DFT results

Task: estimate the r2SCAN+rVV10 with HSE06 band edges result for a Li_In center in Li₂In₂SiSe₆ (space group Cc) (Wyckoff site 4a, x = 0.34, y = 0.07, z = 0.01) (remark: further charges may be stable).
Answer: emission width at 300 K (electron capture at charge -1) 0.47 eV

Task: estimate the r2SCAN with HSE06 band edges result for a Co_Ga center in Ag₂GaBO₄ (space group I-4) (remark: further charges may be stable).
Answer: unpaired electrons (charge +1) 5 and unpaired electrons (charge 0) 4

Q: What does r2SCAN with HSE06 band edges give for a Si_As center in Mg₂AsN₃ (space group Cmc2₁) (remark: further charges may be stable)?
A: The unpaired electrons (charge 0) is 1 and the unpaired electrons (charge -1) is 0.00.

Task: estimate the DD-RSH-CAM result for a S_O center in Cs₃IO₅ (space group Cmcm) (on the 8g position, fractional coordinates 0.19, 0.75, 0.25).
Answer: transition level above valence band (+1/0) 3.53 eV and transition level below conduction band (+1/0) 3.03 eV